Computed values

## m-HfO2(-111) surface, adsorbate-free, reaction AlMe2(OiPr) → AlMe(OiPr)* + Me* (dissociative adsorption), 1.31 nm² cell
r2SCAN+rVV10 results
remark: not checked against measurements
adsorption energy before reaction (negative if bound): -3.50 eV
reaction energy (from the separated reactants to the product): -3.19 eV

## GaN(0001) with Cl at three quarters of a monolayer relative to the top Ga layer, ligand transfer Cl* + Zn(C2H5)2 → C2H5* + ZnCl(C2H5), which hands C2H5 to a top Ga atom (originally bonded to 3 N and 2 Cl), 1.05 nm² cell
HSE06-D3(BJ)//r2SCAN+rVV10 results
remark: not checked against measurements; the polar slab has an unscreened field
adsorption energy before reaction (negative if bound): -0.76 eV
reaction energy (from the separated reactants to the adsorbed products, before desorption): -0.90 eV

## H-terminated Si(001)-(2×1), reaction GeH3SiH3(g) + H* → SiH3* + GeH4(g) (exchange with a surface group; the molecule's Si atom gives one of its own H atoms to the leaving group, and takes the surface's) at a surface Si atom, 2.36 nm² cell
r2SCAN+rVV10 results
remark: not checked against measurements
adsorption energy before reaction (negative if bound): -0.36 eV
reaction energy (from the separated reactants to the separated products): -0.15 eV
reaction energy (from the separated reactants to the adsorbed products, before desorption): -0.29 eV
desorption energy of the gaseous product: 0.15 eV

## a-Si3N4 (NH2 areal density = 4.3 nm⁻², NH areal density = 4.3 nm⁻²), etch step (*N)3Si(OH) + H2O(g) → (*N)2Si(OH)2 + *NH (H2O breaking the Si-N back bond), at the Si that starts bonded to O at 1.65, N at 1.73, N at 1.78 and N at 1.79 Å, whose 1.79 Å bond breaks, 1.16 nm² cell
RPBE//r2SCAN+rVV10 results
remark: not checked against measurements; one patch of a glass that a learned potential made; one site of one small amorphous model; the surface is metastable, as it has a lower form
adsorption energy before reaction (negative if bound): -0.32 eV

## zinc-blende ZnS(110) surface at a H2S coverage of one per top Zn, with one third of the H2S present as SH + H, reaction S-H* + WF6 → S-WF5* + HF (first ligand exchange), 1.22 nm² cell
RPBE//r2SCAN+rVV10 results
remark: not checked against measurements; the reference surface relaxed to a lower form
adsorption energy before reaction (negative if bound): 0.67 eV
reaction energy (from the separated reactants to the separated products): 0.51 eV
reaction energy (from the separated reactants to the adsorbed products, before desorption): 0.50 eV
desorption energy of the gaseous product: 0.02 eV

## hydroxylated α-Al2O3(0001) surface with 15.3 nm⁻² of bridging OH, reaction O-H* + Ta(OEt)5 → O-Ta(OEt)4* + EtOH (first ligand exchange), 1.37 nm² cell
r2SCAN+rVV10 results
remark: not checked against measurements
adsorption energy before reaction (negative if bound): -2.12 eV
reaction energy (from the separated reactants to the separated products): -0.48 eV
reaction energy (from the separated reactants to the separated products, at the best site found): -1.34 eV
reaction energy (from the separated reactants to the adsorbed products, before desorption): -2.12 eV
desorption energy of the gaseous product: 1.64 eV

## otherwise H-terminated 3C-SiC(001)-(2×1) surface, reaction SiHCl3(g) → SiHCl2* + Cl* (dissociative adsorption) at the two atoms of one dimer (bare Si and bare Si), 1.52 nm² cell
r2SCAN+rVV10 results
remark: not checked against measurements
adsorption energy before reaction (negative if bound): -0.51 eV
reaction energy (from the separated reactants to the product): -2.95 eV

## monolayer MoS2, with one top S in 16 missing, reaction TiCl4 → TiCl3* + Cl* (dissociative adsorption), 1.40 nm² cell
r2SCAN+rVV10 results
remark: not checked against measurements
adsorption energy before reaction (negative if bound): -0.48 eV
reaction energy (from the separated reactants to the product, at the best site found): 0.11 eV